{"formula": "monoclinic In3Ga3P2Sb4", "sg": "No. 8", "case": "Al substitutional on In (site 3 of 3), substitution level 1/9", "xc": "r²SCAN", "density of states N(E) averaged over approximately E_F ± 0.4 eV [states/eV per atom]": 0.076}
{"formula": "tetragonal NbNi2Si2 (niobium nickel silicide)", "sg": "No. 139", "case": "Al substitutional on Ni, substitution level 1/10", "xc": "TM", "density of states N(E) averaged over approximately E_F ± 0.4 eV [states/eV per atom]": 0.416}
{"formula": "tetragonal Nb3Cu intermetallic", "sg": "No. 129", "xc": "GGA-PBEsol", "density of states N(E) averaged over approximately E_F ± 0.4 eV [states/eV per atom]": 0.857}
{"formula": "ScCu5", "sg": "F-43m", "case": "Mg substituting for Sc, 12.5% Mg", "xc": "LDA", "density of states N(E) averaged over approximately E_F ± 0.4 eV [states/eV per atom]": 0.498}
{"formula": "Ta6C3N", "sg": "R3", "case": "Ge substituting for C (site 3 of 3), 1 in 12", "xc": "r2SCAN+SOC", "density of states N(E) averaged over approximately E_F ± 0.4 eV [states/eV per atom]": 0.357}
{"formula": "tetragonal Ir2PtNiAl4 intermetallic", "sg": "No. 99", "xc": "GGA-PBEsol", "density of states N(E) averaged over approximately E_F ± 0.4 eV [states/eV per atom]": 0.292}
{"formula": "monoclinic ordered Hf0.75Ti0.25Se1.5Te0.5", "sg": "No. 10", "case": "neutral Te vacancy defect, supercell of 24 atoms", "xc": "HSE06+D3(BJ)", "density of states N(E) averaged over approximately E_F ± 0.4 eV [states/eV per atom]": 0.224}
{"formula": "CsCl-type iron monosilicide", "case": "Sn substitutional on Fe, with 25% tin", "xc": "HSE", "density of states N(E) averaged over approximately E_F ± 0.4 eV [states/eV per atom]": 0.234}
{"formula": "La2FeGaC", "sg": "P4/mmm", "xc": "r²SCAN", "density of states N(E) averaged over approximately E_F ± 0.4 eV [states/eV per atom]": 0.742, "spin polarization near the Fermi level [%]": -4.71, "shear modulus (VRH average) [GPa]": 35.51, "Young's modulus (Voigt–Reuss–Hill average) [GPa]": 88.21, "c11 [GPa]": 142.8, "c12 [GPa]": 26.42}
{"formula": "tetragonal NbWMo2 intermetallic", "sg": "No. 123", "case": "neutral Mo on the W site, supercell of 32 atoms", "xc": "HSE", "density of states N(E) averaged over approximately E_F ± 0.4 eV [states/eV per atom]": 0.398}
{"formula": "Chevrel-phase SrMo6S8", "case": "Se substitutional on S (3-fold site), substitution level 1/16", "xc": "r²SCAN", "density of states N(E) averaged over approximately E_F ± 0.4 eV [states/eV per atom]": 0.480}
{"formula": "trigonal TaWMoN3 (tantalum tungsten molybdenum nitride)", "sg": "No. 143", "case": "Sb substitutional on Mo, substitution level 1/6", "xc": "r²SCAN", "density of states N(E) averaged over approximately E_F ± 0.4 eV [states/eV per atom]": 0.524}
{"formula": "tetragonal HfFe2B2 (hafnium iron boride)", "sg": "No. 139", "xc": "GGA-PBEsol", "density of states N(E) averaged over approximately E_F ± 0.4 eV [states/eV per atom]": 0.629, "largest atomic spin magnetic moment [μB]": 1.392}
{"formula": "orthorhombic Sn5Ge9 (tin germanide)", "sg": "No. 44", "case": "In substitutional on Sn (site 3 of 5), substitution level 1/10", "xc": "r²SCAN", "density of states N(E) averaged over approximately E_F ± 0.4 eV [states/eV per atom]": 0.144}
{"formula": "rhombohedral PtAgBi2O6 (platinum silver bismuth oxide)", "sg": "No. 146", "case": "P substitutional on O (4-fold site), substitution level 1/18", "xc": "mBEEF", "remark": "doubtful: the average over energy may be far from the value at the Fermi level itself, and can even change the other way", "density of states N(E) averaged over approximately E_F ± 0.4 eV [states/eV per atom]": 0.255}
{"formula": "orthorhombic Ca2Rh4InSb3 (calcium rhodium indium antimonide)", "sg": "No. 21", "case": "Cd substitutional on Sb (5-fold site), substitution level 1/9", "xc": "TM", "density of states N(E) averaged over approximately E_F ± 0.4 eV [states/eV per atom]": 0.549}
{"formula": "tetragonal Ti4O5 (titanium oxide)", "sg": "No. 87", "case": "Cd substitutional on Ti, with 6.25% cadmium", "xc": "GFN1-xTB (tight binding)", "density of states N(E) averaged over approximately E_F ± 0.4 eV [states/eV per atom]": 1.787}
{"formula": "tetragonal ordered Mg0.5Zn0.5Ga3", "sg": "No. 123", "case": "Al substitutional on Ga (next to 8 Ga, 2 Mg and 2 Zn), substitution level 1/24", "xc": "HSE", "density of states N(E) averaged over approximately E_F ± 0.4 eV [states/eV per atom]": 0.331}
{"formula": "hexagonal ordered NbW0.5Mo0.5Se4", "sg": "No. 187", "case": "Bi substitutional on Nb, substitution level 1/6", "xc": "rVV10", "density of states N(E) averaged over approximately E_F ± 0.4 eV [states/eV per atom]": 0.374}
{"formula": "orthorhombic Nb13Au3 intermetallic", "sg": "No. 47", "xc": "r²SCAN", "density of states N(E) averaged over approximately E_F ± 0.4 eV [states/eV per atom]": 1.027}
{"formula": "B2 NiAl", "sg": "Pm-3m", "case": "V substituting for Ni, 1 in 16", "xc": "LDA", "density of states N(E) averaged over approximately E_F ± 0.4 eV [states/eV per atom]": 0.537}
{"formula": "Zr2Nb2WC5", "sg": "Cm", "case": "neutral C vacancy (site 2 of 5), 30-atom cell", "xc": "LDA", "density of states N(E) averaged over approximately E_F ± 0.4 eV [states/eV per atom]": 0.306}
{"formula": "orthorhombic Si3C", "sg": "No. 63", "xc": "LAK", "density of states N(E) averaged over approximately E_F ± 0.4 eV [states/eV per atom]": 0.057}
{"formula": "tetragonal BaCuN (barium copper nitride)", "sg": "No. 131", "case": "neutral Cu vacancy defect, supercell of 24 atoms", "xc": "GGA-PBEsol", "density of states N(E) averaged over approximately E_F ± 0.4 eV [states/eV per atom]": 0.394}